Simulation summary

According to transition-state theory on ωB97M-V//r2SCAN+rVV10 (no better than guessing on published processes), the initial uptake of SiCl4 with no inhibitor on Si(110), with one H on each top Si atom versus amorphous SiO2 with 4.1 OH per nm² (precursor at 10 Pa) (remark: r2SCAN+rVV10 missed its lab check on sticking probabilities; first steps on ideal surfaces, not a film's selectivity; one patch of a glass that a learned potential made; the limits are for a further step that takes 1 s or no time; the reference surface relaxed to a lower form; the slab has a lower form; this approach missed its lab check on selectivity) has a lower limit of log10 of the uptake rate on H-terminated Si(110) over that on SiO2 (400 °C) of -15.6, a lower limit of log10 of the uptake rate on H-terminated Si(110) over that on SiO2 (500 °C) of -13.5, a lower limit of log10 of the uptake rate on H-terminated Si(110) over that on SiO2 (600 °C) of -11.9, a upper limit of log10 of the uptake rate on H-terminated Si(110) over that on SiO2 (400 °C) of -8.5, a upper limit of log10 of the uptake rate on H-terminated Si(110) over that on SiO2 (500 °C) of -7.3 and a upper limit of log10 of the uptake rate on H-terminated Si(110) over that on SiO2 (600 °C) of -6.4.